{"compound": "Sc3As2Te", "space_group": "I4/mmm", "method": "r²SCAN", "unscreened plasma energy ħω_pl [eV]": 3.9, "RMS Fermi speed [×10⁶ m/s]": 0.64, "ω_log [meV]": 20, "α²F(ω)/ω-weighted RMS phonon energy [meV]": 22, "Eliashberg function moment 2∫ω α²F(ω) dω [meV²]": 110, "median phonon energy weighted by α²F(ω)/ω [meV]": 23}
{"compound": "orthorhombic Ge2 S1 Sc3", "space_group": "Immm", "method": "r²SCAN", "unscreened plasma energy ħω_pl [eV]": 3.7, "RMS Fermi speed [×10⁶ m/s]": 0.51, "Fermi-level density of states g(E_F) summed over spin [per eV per atom]": 0.40, "electron-phonon coupling parameter λ_ep": 0.33, "transport electron-phonon coupling constant": 0.35, "median phonon energy weighted by α_tr²F(ω)/ω [meV]": 20}
{"compound": "cubic Al2 Hf6 N1", "space_group": "Fm-3m", "method": "r²SCAN", "unscreened plasma energy ħω_pl [eV]": 2.3, "RMS Fermi speed [×10⁶ m/s]": 0.20, "ω_log [meV]": 13, "α²F(ω)/ω-weighted RMS phonon energy [meV]": 18, "Eliashberg function moment 2∫ω α²F(ω) dω [meV²]": 320, "median phonon energy weighted by α²F(ω)/ω [meV]": 12}
{"compound": "hexagonal Pt2 Si2 Sn1", "space_group": "P63/mmc", "method": "r²SCAN", "plasma energy ħω_p along a [eV]": 6.7, "ħω_p,c [eV]": 4.7}
{"compound": "orthorhombic Mn3 Pd5", "space_group": "Cmmm", "method": "GGA-PBEsol", "majority-spin plasma energy [eV]": 3.2, "majority-spin electronic density of states N_↑(E_F) [per eV per atom]": 0.20, "electron-phonon coupling strength in the majority-spin channel": 0.12, "electron–phonon transport coupling constant λ_tr for majority-spin carriers": 0.11, "spin-resolved plasma frequency (minority channel) [eV]": 2.5, "N(E_F) for minority spin [per eV per atom]": 0.29}
{"compound": "tetragonal As4 Nb5 Pd4", "space_group": "I4/m", "method": "GGA-PBEsol", "unscreened plasma energy ħω_pl [eV]": 2.5, "RMS Fermi speed [×10⁶ m/s]": 0.27, "Fermi-level density of states g(E_F) summed over spin [per eV per atom]": 0.51, "electron-phonon coupling parameter λ_ep": 0.51, "transport electron-phonon coupling constant": 0.50, "median phonon energy weighted by α_tr²F(ω)/ω [meV]": 15}
{"compound": "YPt2In", "space_group": "P63/mmc", "method": "r²SCAN", "plasma energy ħω_p along a [eV]": 5.1, "ħω_p,c [eV]": 4.2}
{"compound": "Ti3Mo3Ge2Si", "space_group": "P-62m", "method": "r²SCAN", "unscreened plasma energy ħω_pl [eV]": 3.1, "RMS Fermi speed [×10⁶ m/s]": 0.26, "ω_log [meV]": 19, "α²F(ω)/ω-weighted RMS phonon energy [meV]": 22, "Eliashberg function moment 2∫ω α²F(ω) dω [meV²]": 520, "median phonon energy weighted by α²F(ω)/ω [meV]": 20}
{"compound": "Ca2NiSi3", "space_group": "Fmmm", "method": "r²SCAN", "plasma energy ħω_p along a [eV]": 3.7, "ħω_p,b [eV]": 2.1, "ħω_p,c [eV]": 4.0}
{"compound": "rhombohedral In2 N3 Ti5", "space_group": "R-3m", "method": "r²SCAN", "unscreened plasma energy ħω_pl [eV]": 2.9, "RMS Fermi speed [×10⁶ m/s]": 0.28, "Fermi-level density of states g(E_F) summed over spin [per eV per atom]": 0.55, "electron-phonon coupling parameter λ_ep": 0.53, "transport electron-phonon coupling constant": 0.52, "median phonon energy weighted by α_tr²F(ω)/ω [meV]": 30}
{"compound": "Zr6Pt7Al16", "space_group": "Fm-3m", "method": "r²SCAN", "unscreened plasma energy ħω_pl [eV]": 2.7, "RMS Fermi speed [×10⁶ m/s]": 0.37, "Fermi-level density of states g(E_F) summed over spin [per eV per atom]": 0.35, "electron-phonon coupling parameter λ_ep": 0.53, "transport electron-phonon coupling constant": 0.44, "median phonon energy weighted by α_tr²F(ω)/ω [meV]": 14}
{"compound": "orthorhombic La1 Mg2 Ni1", "space_group": "Cmcm", "method": "r²SCAN", "plasma energy ħω_p along a [eV]": 4.0, "ħω_p,b [eV]": 2.3, "ħω_p,c [eV]": 3.0}
{"compound": "Cu3SbSe4", "space_group": "I-42m", "method": "PBEsol + spin-orbit coupling", "unscreened plasma energy ħω_pl [eV]": 2.2, "RMS Fermi speed [×10⁶ m/s]": 0.37, "ω_log [meV]": 10, "α²F(ω)/ω-weighted RMS phonon energy [meV]": 14, "Eliashberg function moment 2∫ω α²F(ω) dω [meV²]": 51, "median phonon energy weighted by α²F(ω)/ω [meV]": 8.7}
{"compound": "tetragonal Cu2 Mg1 Y2", "space_group": "P4/mbm", "method": "r²SCAN", "plasma energy ħω_p along a [eV]": 4.1, "ħω_p,c [eV]": 4.1}
{"compound": "B2 FeSi", "method": "r²SCAN", "unscreened plasma energy ħω_pl [eV]": 2.2, "RMS Fermi speed [×10⁶ m/s]": 0.60, "ω_log [meV]": 17, "α²F(ω)/ω-weighted RMS phonon energy [meV]": 25, "Eliashberg function moment 2∫ω α²F(ω) dω [meV²]": 35, "median phonon energy weighted by α²F(ω)/ω [meV]": 16}
{"compound": "orthorhombic Ca2 Ni1 Pt2", "space_group": "Immm", "method": "PBEsol + spin-orbit coupling", "unscreened plasma energy ħω_pl [eV]": 3.0, "RMS Fermi speed [×10⁶ m/s]": 0.43, "ω_log [meV]": 13, "α²F(ω)/ω-weighted RMS phonon energy [meV]": 17, "Eliashberg function moment 2∫ω α²F(ω) dω [meV²]": 33, "median phonon energy weighted by α²F(ω)/ω [meV]": 12}